{"compound": "an O vacancy with added N near the interface of orthorhombic Hf0.5Zr0.5O2(100) on amorphous Al2O3", "system": "0.7 Å into the amorphous Al2O3 from interface 1", "method": "HISS", "remark": "one site in one model; not checked against measurements", "Eb(N) at constant q = 0 (vs. free N atom, Eb > 0 means bound) [eV]": 5.93, "binding energy (positive if bound) relative to a free N atom (Fermi level at the CBM of orthorhombic Hf0.5Zr0.5O2) [eV]": 9.18}
{"compound": "regular As–As bond with an extra N near the interface of As-terminated In0.5Ga0.5As(001) capped by Al2O3", "system": "1.2 Å deep in In0.5Ga0.5As, interface 1, top As-terminated In0.5Ga0.5As(001)/Al2O3 interface", "method": "hybrid DFT (HSE06)", "remark": "one site in one model; includes a wider rearrangement of the stack; not checked against measurements", "Eb(N) at constant q = +1 (vs. free N atom, Eb > 0 means bound) [eV]": 3.79, "Eb(N) at constant q = 0 (vs. free N atom, Eb > 0 means bound) [eV]": 3.38, "energy released on binding a free N atom when EF lies at the top of the In0.5Ga0.5As valence band [eV]": 3.61}
{"compound": "an O vacancy with added N near the interface of amorphous ZrO2 on amorphous SiO2", "system": "1.2 Å into the amorphous ZrO2 from interface 1", "method": "hybrid DFT (HSE06)", "remark": "one site in one model; not checked against measurements", "Eb(N) at constant q = 0 (vs. free N atom, Eb > 0 means bound) [eV]": 5.56, "N binding energy with EF at the conduction band edge of a-ZrO2 (free-atom reference, positive = bound) [eV]": 8.74}
{"compound": "an O vacancy with added N near the interface of GeO2 on Ge(001)", "system": "0.4 Å into the amorphous GeO2 from interface 1", "method": "HISS", "remark": "one site in one model; not checked against measurements", "Eb(N) at constant q = +1 (vs. free N atom, Eb > 0 means bound) [eV]": 4.19, "Eb(N) at constant q = 0 (vs. free N atom, Eb > 0 means bound) [eV]": 3.80, "Eb(N) at constant q = -1 (vs. free N atom, Eb > 0 means bound) [eV]": 5.05, "dissociation energy to release a free N atom with the Fermi level at the VBM of Ge (positive if bound) [eV]": 3.98, "binding energy referenced to a single N atom in vacuum (Fermi level midway between the Ge VBM and CBM, positive for exothermic binding) [eV]": 4.12, "N detachment energy to a free atom (electron chemical potential at the Ge conduction band bottom, positive if bound) [eV]": 4.58}
{"compound": "O vacancy with added N near the amorphous SiO2/amorphous InGaZnO4 interface", "system": "z = 6.3 Å into amorphous InGaZnO4, with z = 0 at interface 2", "method": "HISS", "remark": "one site in one model; an unsure charge correction; a lower structure may be missing; includes a wider rearrangement of the stack; its depth differs with its charge; not checked against measurements", "Eb(N) at EF = EV of a-InGaZnO4 (vs. free N atom, Eb > 0 means bound) [eV]": 9.30, "N binding energy with EF at midgap of a-InGaZnO4 (free-atom reference, positive = bound) [eV]": 3.97}
{"compound": "O vacancy with added N near the amorphous HfO2/amorphous In2O3 interface", "system": "z = 1.3 Å into amorphous In2O3, with z = 0 at interface 1", "method": "hybrid DFT (HSE06)", "remark": "one site in one model; a nearby site is lower; a lower state of another sort isn't counted; a lower structure may be missing; the passivant doesn't stay bonded at the defect; includes a wider rearrangement of the stack; an unsure charge correction; not checked against measurements", "Eb(N) at EF = EV of a-In2O3 (vs. free N atom, Eb > 0 means bound) [eV]": 8.89, "N binding energy with EF at midgap of a-In2O3 (free-atom reference, positive = bound) [eV]": 5.83}
{"compound": "O vacancy with added N near the amorphous ZrO2/amorphous Al2O3 interface", "system": "z = 0.1 Å into amorphous Al2O3, with z = 0 at interface 1", "method": "DFT (r2SCAN)", "remark": "one site in one model; includes a wider rearrangement of the stack; not checked against measurements", "Eb(N) at constant q = -1 (vs. free N atom, Eb > 0 means bound) [eV]": 8.90}
{"compound": "V_O–N pair near the monoclinic HfO2(001)/amorphous SiO2 heterointerface", "system": "at a depth of 1.5 Å in monoclinic HfO2 from interface 1", "method": "HISS", "remark": "one site in one model; includes a wider rearrangement of the stack; not checked against measurements", "Eb(N) at constant q = +1 (vs. free N atom, Eb > 0 means bound) [eV]": 4.00}